compound  system  theory  remark  result
amorphous Ga-Zn oxide (Ga:Zn = 5:1)  O atom (neighbours Ga at 1.84 Å (which has 4 O), Ga at 1.95 Å (4 O), Ga at 2.09 Å (4 O); 1.99 Å from the defect) at an O vacancy (charge +2; the missing O was bonded to 3 Ga; nearest metals Ga at 1.7 Å, Ga at 2.4 Å, Ga at 2.7 Å, Ga at 2.9 Å and Ga at 3.2 Å), 1 eV broadening, energy scale calibrated to ZnO's measured peak  r²SCAN with a full core hole  not checked against measurements; a learned potential made the glass  O K-edge absorption intensity at the top of peak 1 of 4 (as a cross section) 1.23 Mb; O K-edge XANES peak height (absolute cross section, 2nd of 4 peaks) 1.20 Mb; O K-edge XAS peak height (absolute cross section, 3rd of 4 peaks) 0.70 Mb; O K-edge XAS peak cross-section (peak 4 of 4) 0.66 Mb
a-InZnO (In:Zn = 2:1)  O atom (neighbours Zn at 1.93 Å (which has 4 O), Zn at 1.96 Å (5 O), In at 2.01 Å (5 O), Zn at 2.07 Å (5 O)), no defects, quench #2, broadening = 1 eV, energy calibrated to expt. ZnO peak  LAK with a full core hole on r²SCAN geometries  not checked against measurements; a learned potential made the glass  O K-edge absorption intensity at the top of peak 1 of 3 (as a cross section) 0.96 Mb; O K-edge XANES peak height (absolute cross section, 2nd of 3 peaks) 0.80 Mb; O K-edge XAS peak height (absolute cross section, 3rd of 3 peaks) 0.41 Mb